DFT results

1. ZnPtLa [P-6m2]: rev-vdW-DF2 average volume per atom 23 Å^3/atom
2. InLi3 [Fm-3m], at 3 GPa: HSEsol (remark: without LO-TO splitting) top zone-centre optical mode 401 cm^-1
3. AlB3N3Sb [Cm]: GGA-PBEsol average volume per atom 12 Å^3/atom
4. Ti5Ta [P-62m]: GGA-PBEsol ΔEf 0.1 eV per atom
5. Pt4CuIr [I422]: PET-OMat-S (machine-learned potential) ΔEf 0.2 eV per atom
6. MoPt [P4/mmm]: PET-OMAD-S (machine-learned potential) polycrystalline shear modulus in the Voigt-Reuss-Hill approximation 155.3 GPa, E_Hill 394.2 GPa, elastic stiffness constant C11 555.9 GPa, elastic stiffness constant C12 130.2 GPa, elastic stiffness constant C13 180.5 GPa, elastic stiffness constant C33 467.3 GPa
7. AlLuLi2O4 [I-42m]: TASK (remark: doubtful) directional harmonic mean hole mass ⟨1/mh*⟩⁻¹ 2.322 m0
8. InAgAuPd [Pmmm], at the lattice parameters of PdAuCuIn: r²SCAN ρ(300 K) 6 μΩ cm
9. AlGaIn2As3P [Cm], +1% isotropic strain within the (001) plane: HSE average volume per atom 25 Å^3/atom
10. Ag2CO3 [P21/m], (010)-plane biaxial strain: +1.5%, cell clamped out of plane: r²SCAN average nearest-neighbour interatomic distance 1.602 angstrom, shortest O–neighbor distance in the first coordination shell 1.285 angstrom, longest O bond length in the first coordination shell 1.299 angstrom
11. GeSiO4 [Cmmm], -3% isotropic strain within the (001) plane: r²SCAN unit-cell edge length a 5.866 angstrom, b 5.929 angstrom, lattice constant c 2.828 angstrom, calculated density 5.561 g/cm3, average nearest-neighbour interatomic distance 1.774 angstrom, shortest Ge–neighbor distance in the first coordination shell 1.849 angstrom
12. Ag2Y2TeSSe2 [Cm]: DFT-LDA directional harmonic mean hole mass ⟨1/mh*⟩⁻¹ 0.400 m0
13. W2NbZrGe2 [P4mm]: r²SCAN density of states N(E) averaged over approximately EF ± 0.2 eV 0.616 states/eV per atom, direction-averaged ωp 4.330 eV, basal-plane Drude plasma energy ħω_p 4.810 eV, ωp ∥ c 3.159 eV, ⟨ρλ⟩ (orientational average) 12.62 10⁻¹⁶ Ω m², basal-plane resistivity scaling figure of merit (ρ0λ) 10.56 10⁻¹⁶ Ω m²
14. SnZnCo2 [Fm-3m], +1.6% isotropic strain within the (110) plane: PET-OMat-S (machine-learned potential) (remark: without LO-TO splitting) top zone-centre optical mode 219 cm^-1
15. In2HgCdF10 [P-1]: GGA-PBEsol ΘD (elastic) 210.7 K
16. Zn2Al3 [R-3m]: r²SCAN density of states N(E) averaged over approximately EF ± 0.2 eV 0.329 states/eV per atom, direction-averaged ωp 10.26 eV, basal-plane Drude plasma energy ħω_p 10.14 eV, ωp ∥ c 10.48 eV, ⟨ρλ⟩ (orientational average) 6.564 10⁻¹⁶ Ω m², basal-plane resistivity scaling figure of merit (ρ0λ) 6.579 10⁻¹⁶ Ω m²